R3m phase of InGaZnO$_{4}$ with zirconium impurities occupying 4% of the zinc lattice sites (4.9×10²⁰ per cm³), non-SOC calculation, crystal with distinct Ga and Zn layers, ordered array of charge-neutral dopants, undoped lattice constants from r2SCAN
functional: DFT-r2SCAN
remark: the same calculation in HSE06 missed its lab check
optical effective mass along c (undoped host with as many electrons in rigid bands): 0.424 m_e
optical effective mass perpendicular to c (undoped host with as many electrons in rigid bands): 0.411 m_e

tetragonal SnO$_{2}$ (P42/mnm) with 2.08% of the O atoms replaced by I (1.1×10²¹ cm⁻³), periodic neutral dopants, r2SCAN lattice of the undoped material, dopant site symmetry m, SOC not included
functional: HSE06 on r2SCAN geometries
remark: this method missed its lab check; another form is close in energy, and other methods may prefer it
optical effective mass along c (undoped host with as many electrons in rigid bands): 0.338 m_e
optical effective mass perpendicular to c (undoped host with as many electrons in rigid bands): 0.416 m_e

GaAlAs$_{2}$ (space group P-4m2) with 12.5% of the Al atoms replaced by Zn (1.4×10²¹ cm⁻³), ordered-alloy model without spin-orbit coupling, periodic arrangement of neutral dopant atoms, undoped bulk r2SCAN cell dimensions
functional: DFT-r2SCAN
remark: the same calculation in HSE06 missed its lab check
optical effective mass along c (undoped host with as many holes in rigid bands): 0.510 m_e
optical effective mass perpendicular to c (undoped host with as many holes in rigid bands): 0.510 m_e

Si$_{3}$Ge (space group P-4m2) in which Sb replaces 1.04% of the Si atoms (3.8×10²⁰ cm⁻³), ordered alloy host, neutral dopants in a periodic supercell, site with 2 Si and 2 Ge neighbors, lattice fixed at undoped r2SCAN values, C$_{2v}$ site, without spin-orbit coupling
functional: DFT-r2SCAN
remark: the same calculation in HSE06 missed its lab check; another form is close in energy, and other methods may prefer it
optical effective mass along c (undoped host with as many electrons in rigid bands): 0.362 m_e
optical effective mass perpendicular to c (undoped host with as many electrons in rigid bands): 0.479 m_e

R3m-phase InGaZnO$_{4}$ doped on the Zn site at Sc/(Sc + Zn) = 11.1 at.% (1.4×10²¹ Sc atoms/cm³), non-SOC calculation, crystal with distinct Ga and Zn layers, ordered array of charge-neutral dopants, undoped lattice constants from r2SCAN
functional: DFT-r2SCAN
remark: the same calculation in HSE06 missed its lab check
optical effective mass along c (undoped host with as many electrons in rigid bands): 0.519 m_e
optical effective mass perpendicular to c (undoped host with as many electrons in rigid bands): 0.444 m_e

InGaZnO4 (R3m) with La on 6.25% of the Zn sites (7.7×10²⁰ cm⁻³), crystal with Ga and Zn in separate layers, periodic array of neutral dopants, at the undoped r2SCAN lattice, no spin-orbit coupling
functional: LAK on r2SCAN geometries
remark: the same calculation in HSE06 missed its lab check
optical effective mass along c (undoped host with as many electrons in rigid bands): 0.400 m_e
optical effective mass perpendicular to c (undoped host with as many electrons in rigid bands): 0.391 m_e

InGaZnO4 (R3m) with W on 4% of the Ga sites (4.9×10²⁰ cm⁻³), crystal with Ga and Zn in separate layers, periodic array of neutral dopants, at the undoped r2SCAN lattice, site symmetry 3m, no spin-orbit coupling
functional: TASK on r2SCAN geometries
remark: the same calculation in HSE06 missed its lab check; another form is close in energy, and other methods may prefer it
optical effective mass along c (undoped host with as many electrons in rigid bands): 0.376 m_e
optical effective mass perpendicular to c (undoped host with as many electrons in rigid bands): 0.366 m_e

2H-WSe2 (P63/mmc) with Sb on 2.08% of the Se sites (6.7×10²⁰ cm⁻³), bulk layered crystal, periodic array of neutral dopants, at the undoped r2SCAN+rVV10 lattice, no spin-orbit coupling
functional: r2SCAN on r2SCAN+rVV10 geometries
remark: the same calculation in HSE06 missed its lab check
optical effective mass along c (undoped host with as many holes in rigid bands): 1.19 m_e
optical effective mass perpendicular to c (undoped host with as many holes in rigid bands): 0.754 m_e